Simulation summary

Calculations on Al substituting for Ge in a sheet of germanium(II) selenide (GeSe) (doped with 25% aluminum) with MS2 (remark: doubtful) yield a net spin moment of the cell of 0.248 μB and a largest spin moment on one atom of 0.061 μB.
With SCAN, we obtain for a neutral N vacancy (site 4 of 4) in GeN4Si2 (Cc) (calculated in a cell of 28 atoms) a net spin moment of the cell of 1 μB and a largest spin moment on one atom of 0.217 μB.
Calculations on In substituting for Zn (next to 4 S) in CdZnSSe (P3m1) (12.5% In) with PBE0 (remark: doubtful) yield a net spin moment of the cell of 0.000 μB and a largest spin moment on one atom of 0.000 μB.
Calculations on Si substituting for Al in InAlP2 (P3m1) (1 in 9) with HSE03 (remark: doubtful) yield a net spin moment of the cell of 1 μB.
With DFT-PBEsol, we obtain for Ga substituting for Si (site 2 of 2) in GeSi5N8 (I-4) (1 in 20) a net spin moment of the cell of 1 μB and a largest spin moment on one atom of 0.056 μB.
With DFT (LDA), we obtain for Sc substituting for Mo in MoS2Se2W (P-6m2) (sublattice concentration 1/4) (remark: doubtful: the moment doesn't fit the electron count, so bands are partly filled on this k-mesh) a net spin moment of the cell of 0.630 μB and a largest spin moment on one atom of 0.088 μB.
Calculations on Hg substituting for Ga in ordered Al1.5Ga0.5O3 (R3) (sublattice concentration 1/4) with PBEsol+D3(BJ) yield a net spin moment of the cell of 1 μB and a largest spin moment on one atom of 0.164 μB.
With DFT-PBEsol, we obtain for a neutral Zn vacancy in zinc scandium gallium oxide ZnScGaO4 (R3m) (calculated in a cell of 28 atoms) a net spin moment of the cell of 2 μB and a largest spin moment on one atom of 0.397 μB.
Calculations on a neutral Y vacancy (site 1 of 2) in AlGa2InN6Y2 (P1) (calculated in a cell of 36 atoms) with DFT-r2SCAN yield a net spin moment of the cell of 3 μB and a largest spin moment on one atom of 0.615 μB.
Calculations on a neutral Ga vacancy (site 2 of 6) in Ga6N5P (Cm) (calculated in a cell of 24 atoms) with DFT-PBEsol (remark: doubtful: the moment doesn't fit the electron count, so bands are partly filled on this k-mesh) yield a net spin moment of the cell of 1.968 μB and a largest spin moment on one atom of 0.433 μB.
With DFT-PBE, we obtain for a neutral N interstitial in AlGaNP (P3m1) (calculated in a cell of 36 atoms) a net spin moment of the cell of 0.981 μB and a largest spin moment on one atom of 0.694 μB.
Calculations on F substituting for O in scheelite-type calcium selenate (sublattice concentration 1/16) with DFT-PBE yield a net spin moment of the cell of 1 μB and a largest spin moment on one atom of 0.220 μB.
With DFT-r2SCAN, we obtain for P substituting for Se (site 2 of 5) in ordered WSe1.25Te0.75 (P3m1) (doped with 20% phosphorus) (remark: doubtful) a net spin moment of the cell of 0.395 μB and a largest spin moment on one atom of 0.154 μB.
With vdW-DF-cx, we obtain for C substituting for N (next to 3 Al and 1 Ga) in gallium aluminum nitride Ga2AlN3 (P3m1) (sublattice concentration 1/12) (remark: doubtful) a net spin moment of the cell of 0.493 μB and a largest spin moment on one atom of 0.255 μB.
Calculations on a neutral Ta vacancy in tantalum iron antimonide TaFeSb (I-4m2) (-0.5% biaxial strain in the (001) plane of the ordered structure, 24-atom supercell) with TPSS (remark: doubtful: the moment doesn't fit the electron count, so bands are partly filled on this k-mesh) yield a net spin moment of the cell of 1.338 μB and a largest spin moment on one atom of 0.412 μB.
Calculations on neutral antisite Bi on the Sn sublattice in a sheet of BiSbSnTe4 (calculated in a cell of 28 atoms) with DFT-PBE (remark: doubtful: the moment doesn't fit the electron count, so bands are partly filled on this k-mesh) yield a net spin moment of the cell of 0.725 μB and a largest spin moment on one atom of 0.079 μB.
With DFT-PBEsol, we obtain for vanadium substituting for Zn in magnesium cadmium zinc telluride Mg2CdZnTe4 (P3m1) (sublattice concentration 1/4) (remark: doubtful) a net spin moment of the cell of 3.001 μB and a largest spin moment on one atom of 2.499 μB.
Calculations on neutral antisite Ti on the Mn sublattice in manganese nickel titanium oxide MnNiTi2O6 (R3) (calculated in a cell of 40 atoms) with DFT-PBE (remark: doubtful: the moment doesn't fit the electron count, so bands are partly filled on this k-mesh) yield a net spin moment of the cell of 12.19 μB and a largest spin moment on one atom of 3.851 μB.
With DFT-PBEsol, we obtain for Cs substituting for Ba in BaNiO6SrW (F-43m) (sublattice concentration 1/4) (remark: doubtful) a net spin moment of the cell of 7.042 μB and a largest spin moment on one atom of 1.411 μB.
Calculations on a neutral Br vacancy in LiBr (I4/mmm) (under +2% of biaxial strain in the (001) plane, 32-atom cell) with DFT-PBEsol yield a net spin moment of the cell of 1 μB and a largest spin moment on one atom of 0.019 μB.
With PBE+D3(BJ), we obtain for a neutral In vacancy (site 1 of 3) in ordered In0.5Al0.5N (Cm) (calculated in a cell of 36 atoms) a net spin moment of the cell of 3 μB and a largest spin moment on one atom of 0.725 μB.
With DFT (LDA), we obtain for a neutral Ga-on-Se antisite (site 1 of 2) in InGa3Se2S2 (P3m1) (32-atom cell) (remark: doubtful: the moment doesn't fit the electron count, so bands are partly filled on this k-mesh) a net spin moment of the cell of 0.634 μB and a largest spin moment on one atom of 0.092 μB.
Calculations on a neutral N vacancy (next to 1 B) in AlB2N3 (Cm) (calculated in a cell of 30 atoms) with DFT (LDA) yield a net spin moment of the cell of 1 μB and a largest spin moment on one atom of 0.055 μB.
With DFT-PBEsol, we obtain for Bi substituting for Si in ordered Ge1.5Si1.5N4 (R3) (sublattice concentration 1/6) (remark: doubtful: the moment doesn't fit the electron count, so bands are partly filled on this k-mesh) a net spin moment of the cell of 0.777 μB and a largest spin moment on one atom of 0.150 μB.
With DFT-PBE, we obtain for Ga substituting for Si (site 5 of 5) in GePbSi14 (P-42m) (sublattice concentration 1/28) (remark: doubtful) a net spin moment of the cell of 0.248 μB and a largest spin moment on one atom of 0.015 μB.
Calculations on a neutral Sc vacancy (site 2 of 2) in scandium yttrium nitride Sc4YN5 (C2/m) (calculated in a cell of 50 atoms) with DFT-PBE (remark: doubtful) yield a net spin moment of the cell of 0.947 μB.
Calculations on Si substituting for Bi in a sheet of BiSbTe3 (doped with 12.5% silicon) with DFT-PBE (remark: doubtful) yield a net spin moment of the cell of 0.500 μB and a largest spin moment on one atom of 0.063 μB.
Calculations on P substituting for Se in a sheet of Al2SeS (1 in 9) with PBE+D3(BJ) (remark: doubtful) yield a net spin moment of the cell of 1 μB.
Calculations on Au substituting for Cd (site 3 of 4) in Cd6SSe5 (R3) (1 in 12) with DFT-r2SCAN (remark: doubtful) yield a net spin moment of the cell of 0.481 μB and a largest spin moment on one atom of 0.109 μB.
Calculations on F substituting for O (next to 3 Mg and 3 Zn) in ordered Mg0.75Zn0.25O (R-3m) (sublattice concentration 1/16) with HSEsol (remark: doubtful) yield a net spin moment of the cell of 0.500 μB and a largest spin moment on one atom of 0.046 μB.
Calculations on Ge substituting for Al (site 1 of 3) in lutetium aluminum oxide LuAl3O6 (R3) (sublattice concentration 1/12) with PBE+D3(BJ) yield a net spin moment of the cell of 1 μB and a largest spin moment on one atom of 0.571 μB.
Calculations on a neutral N vacancy (site 2 of 5) in ordered Sc0.625Al0.375N (P-6m2) (calculated in a cell of 48 atoms) with DFT-HSE06 (remark: doubtful) yield a net spin moment of the cell of 0.000 μB and a largest spin moment on one atom of 0.002 μB.